trigonal CdLiRbS2 (space group P3m1), same cell size and shape as CsLiCdS2 by rSCAN => computed bandgap 1.71 eV
CdBr3 (space group C2) by MS-PBEl => E_f -0.67 eV per atom
rhombohedral RhZnF6 (space group R-3) by SevenNet-0 (machine-learned potential) => average volume per atom 13.4 Å³/atom
HfRu2Si2 (space group I4/mmm), on the lattice of HfNi2Si2 by DFT (LDA) => computed bandgap 0.00 eV
hexagonal Sr3Na3AsSb2 (space group P-62m), pressure: 3 GPa by hybrid DFT (HSE06) => computed Eg^dir 1.745 eV
orthorhombic La2Mg (space group Cmcm), (001)-plane biaxial strain: -1% by r²SCAN+D3(BJ) => electronic DOS in a window of about ±0.2 eV centered on the Fermi energy 1.091 states/eV per atom
Sr2ScSbO6 (space group I4/m), +0.8% biaxial strain in the (110) plane by r²SCAN+rVV10 => computed bandgap 4.44 eV
hexagonal lanthanum lutetium oxide (LaLuO3) (space group P-6m2) by DFT (PBEsol) => B0 110 GPa
tetragonal zirconium germanate (ZrGeO4) (space group I41/amd), +1% equibiaxial strain in (001), other strain components zero by DD-r²SCANH => computed bandgap 7.28 eV
cubic W2VTi (space group F-43m) by HSEsol => B0 247 GPa
tetragonal RhReZr2 (space group P4/mmm) by DFT (PBEsol) (remark: doubtful) => avg. Fermi velocity vF 4.575 10⁵ m/s
wurtzite ZnSe (space group P63mc) by DFT (r2SCAN) => lattice parameter a 3.999 angstrom, length of lattice vector c 6.571 angstrom, crystal density 5.267 g/cm^3, ⟨dNN⟩ 2.453 angstrom, avg. distance from Se to its 4 NNs 2.454 angstrom; vs experiment: a = 4.01, c = 6.54 Å (wurtzite), density 5.26 g/cm³ (wurtzite, 300 K)
rhombohedral MoSTe (space group R3m) by PBEsol on HSE06 bands + spin-orbit coupling => direction-averaged μe at 300 K 100.7 cm²/Vs, 300 K electron mobility parallel to the basal plane 98.24 cm²/Vs, c-axis electron mobility at 300 K 105.5 cm²/Vs, electron mobility μn (avg. in strained plane, T = 300 K) 98.24 cm²/Vs, electron mobility perpendicular to the strained plane at 300 K 105.5 cm²/Vs, directionally averaged hole mobility at 300 K 121.4 cm²/Vs
L12 SnPt3 (space group Pm-3m) by DFT (r2SCAN) => lattice parameter a 4.025 angstrom, crystal density 17.92 g/cm^3, ⟨dNN⟩ 2.846 angstrom, avg. distance from Pt to its 12 NNs 2.846 angstrom; vs experiment: a = 3.998 Å (Cu3Au type (L1_2), from Sn-rich two-phase alloys, X-ray diffraction)
rhombohedral CaB2TiO6 (space group R-3c) by HISS+SOC => computed Eg^dir 5.986 eV, hole eff. mass (directional harmonic avg.) 2.186 m0
ScNbMn2 (space group P4/mmm) by PBEsol+DMFT => maximum PM-phase persistent d-shell moment 1.819 μ_B, maximum equal-time d-shell moment 2.636 μ_B, quasiparticle mass enhancement factor m*/mb 3.075